Simulation summary

reaction Ru(EtCp)(dmpd)* → Ru(cyclo[C(CHCH3)CHCHCHCH])(dmpd)* + H* on Ru(0001) precovered with 7.5 CO per nm², 1.59 nm² cell, dmpd: 2,4-dimethylpentadienyl by harmonic transition-state theory on r2SCAN+rVV10//rev-vdW-DF2 (remark: the same calculation in rev-vdW-DF2 missed its lab check on clean surfaces' barriers; any barrier to entering the layer is left out; may be too fast, as any rise to the separated fragments isn't counted) -> log10 of the reaction probability per collision from the gas (300 °C, if the layer doesn't block it) 0.0
HCOOH* → CHOH* + O* on Mo(321) precovered with 5.4 I/nm², 1.11 nm² cell by harmonic transition-state theory on optB88-vdW//rev-vdW-DF2 (remark: the same calculation in rev-vdW-DF2 missed its lab check on clean surfaces' barriers; the layer rearranges into a higher form than its reference, and a lower one may exist; any barrier to entering the layer is left out) -> log10 of the reaction probability per collision from the gas (300 °C, if the layer doesn't block it) -2.0
the reaction Ti(N(CH3)2)4* → Ti(N(CH3)2)3* + N(CH3)2* on Si-terminated C54-TiSi2(111) precovered with 13.2 H per nm², 1.82 nm² cell by harmonic transition-state theory on RPBE//rev-vdW-DF2 (remark: the layer has a lower arrangement that the search missed; the surface itself rearranges; counts from the reactant's rearranged layer; the top may be too high, as its layer is in a higher form than the reactant's; the search may have missed a lower arrangement of the layer; may include a further rebuilding of the surface; any barrier to entering the layer is left out; may be too fast, as any rise to the separated fragments isn't counted) -> log10 of the reaction probability per collision from the gas (300 °C, if the layer doesn't block it) -35.7
Si3H8* → SiH3SiHSiH3* + H* step on Ni/Si-terminated NiSi(111) carrying 1.9 preadsorbed acetylacetonate (acac) ligands per nm², 1.54 nm² cell, acac: acetylacetonate by harmonic transition-state theory on rev-vdW-DF2 (remark: this method missed its lab check on clean surfaces' barriers; any barrier to entering the layer is left out) -> log10 of the reaction probability per collision from the gas (300 °C, if the layer doesn't block it) -0.5
decomposition of surface-bound IrH(PF3)4 to surface-bound Ir(PF3)4 and H on Ir(111) with 5.6 coadsorbed CO per nm², 1.61 nm² cell by harmonic transition-state theory on r2SCAN+rVV10//rev-vdW-DF2 (remark: the same calculation in rev-vdW-DF2 missed its lab check on clean surfaces' barriers; the barrier may be too high, as the path starts above the reactants' lowest state; may be too fast, as any rise to the separated fragments isn't counted) -> log10 of the reaction probability per collision from the gas (300 °C, if the layer doesn't block it) -5.9
the reaction Nb(CH3)3Cl2* → Nb(CH3)3Cl* + Cl* on Si-terminated NbSi2(10-12) precovered with 9.8 H per nm², 1.53 nm² cell by harmonic transition-state theory on rev-vdW-DF2 (remark: this method missed its lab check on clean surfaces' barriers; the saddle has no imaginary mode on a rigid slab; the surface itself rearranges; the layer rearranges into a higher form than its reference, and a lower one may exist; may be too fast, as any rise to the separated fragments isn't counted) -> log10 of the reaction probability per collision from the gas (300 °C, if the layer doesn't block it) -3.6
the reaction Ni(dmap)2* → Ni(CH3N(CH3)CH2C(CH3)O)(dmap)* + H* on Al/Ni-terminated NiAl(110) precovered with 7.3 CH3 per nm², 1.64 nm² cell, dmap: 1-dimethylamino-2-propoxide by harmonic transition-state theory on RPBE//rev-vdW-DF2 (remark: may be too fast, as any rise to the separated fragments isn't counted) -> log10 of the reaction probability per collision from the gas (300 °C, if the layer doesn't block it) -25.7
the reaction Co(iPr-dad)2* → Co(CH3CH(CH3)NCHCNCH(CH3)CH3)(iPr-dad)* + H* on Co/Si-terminated CoSi(100) precovered with 3.8 I per nm², 1.56 nm² cell, iPr-dad: 1,4-diisopropyl-1,4-diazabutadiene by harmonic transition-state theory on rev-vdW-DF2 (remark: this method missed its lab check on clean surfaces' barriers; the search may have missed a lower arrangement of the layer; any barrier to entering the layer is left out; may be too fast, as any rise to the separated fragments isn't counted) -> log10 of the reaction probability per collision from the gas (300 °C, if the layer doesn't block it) 0.0
reaction Rh(hfac)(CO)2* → Rh(CO)2* + hfac* on Rh(111) precovered with 11.4 Al per nm², 1.57 nm² cell, hfac: hexafluoroacetylacetonate by harmonic transition-state theory on rev-vdW-DF2 (remark: this method missed its lab check on clean surfaces' barriers; the layer has a lower arrangement that the search missed; the surface itself rearranges; the search may have missed a lower arrangement of the layer; may be too fast, as any rise to the separated fragments isn't counted) -> log10 of the reaction probability per collision from the gas (300 °C) 0.0
SiH3CH3* dissociation into SiH2CH3* and H* on Si-terminated TaSi2(10-12) with 15.7 preadsorbed F atoms per nm², 1.53 nm² cell by harmonic transition-state theory on RPBE//rev-vdW-DF2 (remark: the layer has a lower arrangement that the search missed; the surface itself rearranges; counts from the reactant's rearranged layer; the search may have missed a lower arrangement of the layer; may include a further rebuilding of the surface; any barrier to entering the layer is left out) -> log10 of the reaction probability per collision from the gas (300 °C, if the layer doesn't block it) -15.8
the reaction AlCl3* → AlCl2* + Cl* on Al-terminated θ-CuAl2(001) precovered with 2.2 acac per nm², 1.83 nm² cell, acac: acetylacetonate by harmonic transition-state theory on optB88-vdW//rev-vdW-DF2 (remark: the same calculation in rev-vdW-DF2 missed its lab check on clean surfaces' barriers; the saddle has no imaginary mode on a rigid slab; the surface itself rearranges; counts from the reactant's rearranged layer; the top may be too high, as its layer is in a higher form than the reactant's; may be too fast, as any rise to the separated fragments isn't counted) -> log10 of the reaction probability per collision from the gas (300 °C, if the layer doesn't block it) 0.0
decomposition of surface-bound MoO2Cl2 to surface-bound MoO2Cl and Cl on Si-terminated Mo3Si(110) bearing an Cl precoverage of 7.4 per nm², 1.35 nm² cell by harmonic transition-state theory on rev-vdW-DF2 (remark: this method missed its lab check on clean surfaces' barriers; the barrier may be too high, as the path starts above the reactants' lowest state; the layer rearranges into a higher form than its reference, and a lower one may exist; the saddle is mainly another motion than the bond's breaking; may be too fast, as any rise to the separated fragments isn't counted) -> log10 of the reaction probability per collision from the gas (300 °C, if the layer doesn't block it) -11.5